Calculated properties

Crystal  Space group  Case  Method  Remark  Result
palladium monosilicide  Pnma  isolated [001] wire in vacuum, 0.61 nm in diameter,, 12 atoms per unit cell, composition Pd6Si6  RPBE on rescaled r2SCAN geometries  -  electronic density of states at the Fermi energy, N(EF) 0.655 states/(eV atom)
Hdmap adsorbed on Al/Cu-terminated η2-CuAl(001) (axes b < c < a)  -  Hdmap: 1-dimethylamino-2-propanol  optB88-vdW//rev-vdW-DF2  the same calculation in rev-vdW-DF2 missed its lab check  adsorbate binding energy (negative = attractive) -1.60 eV; formation energy with CH4(g), H2O(g), NH3(g) and H2(g) as reference species 2.88 eV